Simulation summary

[GGA-PBEsol] ZnCd5S6 (space group R3), cell parameters taken from Cd5ZnSe6: mean distance to the nearest neighbour = 2.546 Å, mean distance from the S site to its 4 nearest neighbours = 2.605 Å
[GGA-PBEsol] ZrTe2, 2D sheet, biaxial strain ε∥ = -0.75%: mean distance to the nearest neighbour = 2.877 Å, height between the outermost atoms = 3.658 Å, shortest distance from Zr to its first shell of neighbours = 2.877 Å, longest distance from Zr to its first shell of neighbours = 2.877 Å